Crystal	Symmetry	System	experimental value	Theory	Remark	Result
KReCl6	Fm-3m	-	-	DFT-LDA	-	net magnetization 0.25 μB/atom
ZrSi2C3	Pmm2	neutral H interstitial, 24-atom cell	-	HSE06 hybrid DFT	-	calculated maximum gap around the Fermi energy 0.532 eV; calculated energy gap between occupied and unoccupied states 0.000 eV
Ti (11-20) surface	R-3m	4.3 Å thick film	Ti (phase not stated): mean surface energy = 1.7 J/m² (high temperature, printed temperature unit doubtful)	PET-OMat-S (machine-learned potential)	-	surface energy σ 1.74 J m-2
Ba3Ga3Si2NbO14	P321	Sb substituting for Si, 1 in 4	-	DFT (PBEsol)	-	net spin magnetic moment per cell 1 μB; largest atomic spin magnetic moment 0.222 μB
ZrTi3Nb3	-	(001) film, film thickness ~15 Å, plane indexed on the ordered lattice, Ta replacing the outermost Zr atoms	-	HSE06 hybrid DFT	-	D(E) averaged from about 0.2 eV below to about 0.2 eV above EF 0.992 states/eV per atom
IrAsTe	P213	(001) surface, 12.3 Å film	-	r2SCAN+rVV10	-	E_vac − E_VBM 5.08 eV
CaRhN (110) surface	P4/mmm	5.0 Å thick film	-	PET-MAD-S 1.6 (machine-learned potential)	-	surface energy σ 0.79 J m-2
RhNi2Te6 (10-10) surface	P-31m	11.6 Å thick film	-	vdW-DF3-opt1	doubtful: the cells may differ in a second way, such as a distortion that only some of them made, so their differences needn't come from the stated change	D(E) averaged from about 0.2 eV below to about 0.2 eV above EF 0.486 states/eV per atom
Hf3ZrNb2N6	P-6m2	neutral vacancy on the Hf sublattice (V_{Hf}) (site 1 of 2), cell size N_atoms = 48	-	BEEF-vdW	-	D(E) averaged from about 0.4 eV below to about 0.4 eV above EF 0.282 states/eV per atom
ZrAgAl (010) surface	Cmcm	8.0 Å thick film	-	r2SCAN+SOC	-	D(E) averaged from about 0.2 eV below to about 0.2 eV above EF 0.534 states/eV per atom
ordered Hf0.5Ti1.5Al	P-3m1	-	-	DFT-LDA	-	D(E) averaged from about 0.4 eV below to about 0.4 eV above EF 0.974 states/eV per atom
AgLiCdSiSe2S2	P1	-	-	DFT (PBEsol)	-	strong optical absorption onset E_onset at 10 μm⁻¹ 2.670 eV; reflectivity at 589 nm 24.20 %; refractive index at a wavelength of 589 nm 2.927; optical extinction coefficient at a wavelength of 589 nm 0.156; refractive index at a wavelength of 193 nm 2.227; optical extinction coefficient at a wavelength of 193 nm 1.761
Ta2NiPd3Au2	C222	-	-	BEEF-vdW	-	cell volume per atom 15.9 A^3/atom
Ag2CdSiSe3Te	Cm	Hg at the Cd position (Hg_{Cd}), 1 out of 4	-	r2SCAN+SOC	doubtful: it includes the strain energy of another functional's geometry	substitution energy E_sub 0.84 eV
SrAg6Zn6	C2/m	Au at the Zn position (Au_{Zn}) (site 1 of 2), 1 out of 12	-	SOGGA	-	D(E) averaged from about 0.4 eV below to about 0.4 eV above EF 0.339 states/eV per atom
NaAg2Cl3	I4/mmm	I at the Cl position (I_{Cl}) (next to 5 Ag and 1 Na), 1 out of 15	-	r2SCAN meta-GGA	-	substitution energy E_sub 0.67 eV
K4Cu2PSb	Amm2	-	-	r2SCAN meta-GGA	-	a-axis length 6.139 angstrom; lattice constant b 10.23 angstrom; unit-cell parameter c 7.514 angstrom
PdBiAs (001) surface	P2_13	6.3 Å thick film	-	r2SCAN meta-GGA	-	surface energy σ 0.57 J m-2
NbVSi (001) surface	Pnma	7.9 Å thick film	-	N12	doubtful: the average over energy may be far from the value at the Fermi level itself, and can even change the other way	D(E) averaged from about 0.2 eV below to about 0.2 eV above EF 0.785 states/eV per atom
LaIr	P6_3/mmc	-	-	r2SCAN meta-GGA	-	a-axis length 4.480 angstrom; unit-cell parameter c 5.772 angstrom; mass per unit volume 10.96 g cm⁻³; mean NN distance 2.924 angstrom; smallest interatomic separation 2.886 angstrom
alpha-Sn	Fd-3m	Mg on a lattice site (Mg_{Sn}), 1 out of 32	-	HSE06 hybrid DFT	-	substitution energy E_sub 1.12 eV
BaAl2S4	P4/nbm	-	-	HSE06 hybrid DFT	-	formation energy -1.65 eV per atom
LiSr3TaO6	R-3c	neutral Li vacancy, 44-atom cell	-	r2SCAN meta-GGA	-	net spin magnetic moment per cell 1 μB; largest atomic spin magnetic moment 0.120 μB
KNa2SbCl6	R3	Cd at the Na position (Cd_{Na}) (site 1 of 2), 1 out of 8	-	HISS	-	calculated maximum gap around the Fermi energy 3.924 eV; calculated energy gap between occupied and unoccupied states 0.000 eV; net spin magnetic moment per cell 1 μB; largest atomic spin magnetic moment 0.124 μB